First-principles data

amorphous oxide with a metal composition of In:Ga:Zn = 4:2:3, O atom (bonded to 2 In and 1 Ga; 3.17 Å from the defect) at an O vacancy (charge +2; the missing O was bonded to 1 In, 1 Ga and 1 Zn; nearest metals Zn at 2.2 Å, In at 2.2 Å, Ga at 2.3 Å, Zn at 3.3 Å and In at 3.4 Å)
functional: r2SCAN
remark: not checked against measurements; a learned potential made the glass; without the cell's charged background, about 0.2 eV higher per unit of positive charge; with the core hole its sign may differ
initial-state contribution to the O 1s binding energy shift from the average over O atoms in the defect-free film: 0.20 eV
ΔE$_{B}$(O 1s, initial state) with respect to the same site in the defect-free cell: 0.15 eV

amorphous SiO$_{2}$ with 4.1 OH per 100 Å² of surface, reaction O-H* + MoCl5 → O-MoCl4* + HCl at a full inhibitor layer of ethanol (bound by EtOH + OH* → C2H5O* + H2O; 3.4 per nm²), 1.45 nm² supercell, gas pressure 10 Pa
functional: transition-state theory on rev-vdW-DF2//r2SCAN+rVV10
remark: not checked against measurements; one patch of a glass that a learned potential made; the slab has a lower form; with estimated vibrations
decadic logarithm of the rate coefficient in s⁻¹ for reaction out of the adsorbed state at 400 °C: -0.8

MoO$_{2}$(NH$_{2}$)Cl$_{2}$/β-Mo$_{2}$N(001) (mixed Mo/N termination)
functional: optB88-vdW//rev-vdW-DF2
remark: the same calculation in rev-vdW-DF2 missed its lab check
formation energy with Mo(s), HCl(g), NH$_{3}$(g), H$_{2}$O(g) and H$_{2}$(g) as reference species: -6.69 eV

Ca-doped polar orthorhombic Hf$_{0.5}$Zr$_{0.5}$O$_{2}$ (Pca2₁) with Ca on 3.12% of cation sites and charge-compensating vacancies on 1.56% of O sites, σ = 0, one Zr$_{16}$Hf$_{15}$CaO$_{63}$ SQS supercell, coherent polarization reversal with polar/spacer layer exchange
functional: r2SCAN+rVV10
remark: not checked against measurements; the band's highest image may be no saddle; another path to the same state is lower
energy barrier for polarization reversal: 104.2 meV per formula unit

Si(111) with a full layer of H, one on each top Si atom, etch step (*Si)3SiH + H2O(g) → (*Si)3Si(OH) + H2(g) (H2O replacing H), 1.15 nm² supercell
functional: transition-state theory on RPBE//r2SCAN+rVV10
remark: r2SCAN+rVV10 missed its lab check on barriers
log10 of the rate in s⁻¹ at which a free site reacts over the barrier with the gas at 1 Torr, 25 °C: -26.2
log10 of the rate in s⁻¹ at which a free site reacts over the barrier with the gas at 1 Torr, 250 °C: -13.9
log10 of the rate in s⁻¹ at which a free site reacts over the barrier with the gas at 1 Torr, 600 °C: -7.1

a-Ga-Zn-O (cation ratio Ga:Zn = 1:5), O atom (bonded to 4 Zn; 3.01 Å from the defect) at an O vacancy (charge 0; the missing O was bonded to 4 Zn; nearest metals Zn at 1.5 Å, Zn at 1.7 Å, Zn at 2.0 Å, Zn at 2.1 Å and Zn at 2.8 Å)
functional: r2SCAN
remark: such values missed their lab check; a learned potential made the glass
C_Q (e²qQ/h) of ¹⁷O: 2.29 MHz
asymmetry parameter η of the electric field gradient tensor: 0.42

MoO$_{2}$Cl$_{2}$(a) → MoO$_{2}$Cl(a) + Cl(a) on the Mo(110) facet
functional: r2SCAN+rVV10//rev-vdW-DF2
remark: this method puts whole depositions too far uphill
reaction energy with each species adsorbed separately: -0.42 eV

Cu [No. 225], (111) cleavage with Ir replacing Cu atoms at the fracture plane, 4.52 Ir atoms/nm² (1 per 4 primitive surface cells), charge-neutral supercell, cleaved between atomic layers 2.06 Å apart
functional: RPBE on rescaled r2SCAN geometries
remark: not checked against measurements
change in the work of rigid separation from the pure host value, per iridium atom: 0.38 eV
rigid-block cohesive strength estimated at the separation of maximum traction in r2SCAN: 20.4 GPa
relative change in maximum cleavage stress with respect to the pristine crystal, estimated at the separation where the r²SCAN traction peaks: 17.5 %

O interstitial in low-density amorphous InGaZnO$_{4}$ (5.24 g/cm³), at a site where it rests at charge 0 as a peroxide ion, with O bonded to Ga at 1.87 Å, Zn at 2.11 Å, and O bonded to Ga at 1.91 Å, In at 2.54 Å
functional: HSE06 (relaxed in HSE06)
remark: a learned potential made the glass; not checked against measurements, and a related check on crystals missed; one site in one model; a lower form of another sort isn't counted
(0/-) charge transition level below the CBM: 0.71 eV
(-/2-) charge transition level below the CBM: 1.72 eV
(0/-) charge transition level above the VBM: 1.68 eV
(-/2-) charge transition level above the VBM: 0.67 eV

a-In-Zn-O (cation ratio In:Zn = 1:3), O atom (bonded to 5 Zn; to 4 Zn without the defect; 3.82 Å from the defect) at an O vacancy (charge +2; the missing O was bonded to 4 Zn; nearest metals Zn at 2.4 Å, Zn at 2.5 Å, Zn at 2.5 Å, Zn at 2.6 Å and Zn at 2.8 Å)
functional: r2SCAN
remark: not checked against measurements; a learned potential made the glass; without the cell's charged background, about 0.2 eV higher per unit of positive charge; with the core hole its sign may differ
initial-state contribution to the O 1s binding energy shift from the average over O atoms in the defect-free film: 0.28 eV
ΔE$_{B}$(O 1s, initial state) with respect to the same site in the defect-free cell: 0.27 eV

H adsorbed on clean Rh(111), coverage 1.3 nm⁻², reaction 1/2 H2(g) → H(surface), 0.75 nm² supercell
functional: RPBE//r2SCAN+rVV10
remark: r2SCAN+rVV10 missed its lab check; its electronic state is in doubt; r2SCAN+rVV10's magnetism here may be an artefact
average ΔE of reaction over the coverage range from zero to the present coverage: -0.37 eV

the gas-phase dissociative ionization e⁻ + GaMe(OH) → Ga(OH) + CH3⁺ + 2 e⁻
functional: r2SCAN-D4//ωB97X-D3(BJ)
remark: not checked against measurements
thermodynamic energy threshold E$_{thr}$ at 0 K: 11.07 eV

a free-standing (10-10) film of 6 cation layers cut from wurtzite (P63mc) GaN, at -2% biaxial strain, bare
functional: one-shot HSE06 on r2SCAN+rVV10 orbitals and geometries
remark: this method missed its lab check; the k-mesh can miss a band edge
E$_{vac}$ − E$_{VBM}$(bulk) averaged over both surfaces: 6.57 eV

LaCl$_{3}$(10-10), reaction La* + 3 Cl* + Hhfac(g) → La vacancy + LaCl2(hfac)(g) + HCl(g) at a top La atom (originally bonded to 8 Cl), 1.96 nm² supercell
functional: r2SCAN+rVV10
remark: this method missed its lab check on which materials etch
overall reaction energy, normalized per atom removed: 4.36 eV

Ru(40-41) [No. 194], miscut from (10-10), no reconstruction, short first interlayer spacing on the terrace, second-lowest-energy step-edge termination (PBEsol), minimum coordination number 6 at Ru
functional: PBEsol
remark: not checked against measurements
WF: 4.65 eV
observed: Ru (hcp, P63/mmc): work function 4.8 eV (polycrystal)

cyclic CH$_{2}$CHCHCHCHCH adsorbed on the Si-terminated TiSi(210) surface (lattice parameters b < c < a)
functional: RPBE//rev-vdW-DF2
remark: the same calculation in rev-vdW-DF2 missed its lab check
reaction energy of formation from gaseous CH$_{4}$ and gaseous H$_{2}$: 8.03 eV

Ru$_{2}$Al$_{3}$ [No. 139]
functional: RPBE + Boltzmann transport
remark: the same calculation in r2SCAN missed its lab check
ρ$_{a}$(295 K), phonon-limited: 7.19 uOhm cm
phonon-limited electrical resistivity along c at 295 K: 24.9 uOhm cm
orientationally averaged phonon-limited resistivity at 295 K: 9.42 uOhm cm

an isolated pair of neutral O and Ne atoms, lowest electronic state found, spin-unrestricted
functional: scalar-relativistic LDA
remark: unlike r2SCAN's
net number of unpaired electrons at 0.45 Å: 2
net number of unpaired electrons at 1.5 Å: 0.00

adlayer of acac on Si-terminated IrSi(011) (axes b < a < c), 1.57 nm² cell, acac: acetylacetonate
functional: rev-vdW-DF2
φ (coverage 2.5 nm⁻²): 3.14 eV
mean Bader charge per adsorbate at 2.5 per nm²: -1.11 e
φ (coverage 3.2 nm⁻²): 3.80 eV
mean Bader charge per adsorbate at 3.2 per nm²: -1.06 e
φ (coverage 5.1 nm⁻²): 4.28 eV
mean Bader charge per adsorbate at 5.1 per nm²: -0.75 e

BO adsorbed on the Al-terminated Al$_{3}$Ta(110) surface
functional: r2SCAN+rVV10//rev-vdW-DF2
remark: the same calculation in rev-vdW-DF2 missed its lab check
formation energy E$_{f}$ with respect to gaseous BH$_{3}$, H$_{2}$O and H$_{2}$: -1.74 eV

Al(N(CH$_{3}$)$_{2}$)2(Me-amd)(ads) on NiAl(110) (Al/Ni termination), Me-amd: N,N'-dimethylacetamidinate
functional: optB88-vdW//rev-vdW-DF2
remark: the same calculation in rev-vdW-DF2 missed its lab check
binding energy to the surface (negative if bound): -2.44 eV
energy of formation from Al(s), CH$_{4}$(g), NH$_{3}$(g) and H$_{2}$(g): 3.87 eV

COH_ad → CO_ad + H_ad on the (010) facet of ScSi terminated by both Sc and Si (axis lengths c < a < b)
functional: harmonic transition-state theory on rev-vdW-DF2
remark: this method missed its lab check on barriers; the program warned about an electronic state
log10(k$_{f}$/s⁻¹) at 200 °C: 8.8
log10(k$_{f}$/s⁻¹) at 300 °C: 9.5
log10(k$_{f}$/s⁻¹) at 400 °C: 10.0
common logarithm of the rate constant of the back reaction in s⁻¹ per site, at 300 °C and unit coverages: -3.7

Ti(NH) on the N/Ti-terminated (100) surface of TiN
functional: RPBE//rev-vdW-DF2
remark: the same calculation in rev-vdW-DF2 missed its lab check
reaction energy of formation from solid titanium, gaseous NH$_{3}$ and gaseous H$_{2}$: 1.25 eV

aqueous-phase reaction between H$_{2}$O and SiF$_{2}$(OH)(OSiH$_{3}$) forming SiH$_{3}$(OH) and SiF$_{2}$(OH)$_{2}$, pure water as a continuum only, non-dissociated solutes at 1 mol/L
functional: DLPNO-CCSD(T)/CBS//B3LYP-D4 plus ωB97M-V/SMD solvation
remark: checked against only a few measurements
ΔG at 25 °C: 3.9 kJ mol⁻¹